1. CaGe3 [R-3m]: r2SCAN+rVV10 shear modulus 45 GPa, Young's modulus 109 GPa
2. NiNbF8 [P2/c]: r2SCAN+rVV10 (remark: the magnetic order is undecided) largest atomic moment 1.75 μB, magnetisation 0.09 T, lead of parallel spins over the best other order 0.0 meV per magnetic atom